According to harmonic transition-state theory on optB88-vdW//rev-vdW-DF2, the surface reaction MoO₂Cl₂_ads → MoOCl₂_ads + O_ads on Mo(110) with 7.1 × 10¹⁴ cm⁻² of preadsorbed NH (1.12 nm² of surface per periodic cell) (remark: the same calculation in rev-vdW-DF2 missed its lab check on clean surfaces' barriers; the layer has a lower arrangement that the search missed; the layer rearranges into a higher form than its reference, and a lower one may exist; the search may have missed a lower arrangement of the layer; may be too fast, as any rise to the separated fragments isn't counted) has a log10 γ (reaction probability per gas-phase collision with the surface, no blocking by the layer, 300 °C) of 0.0.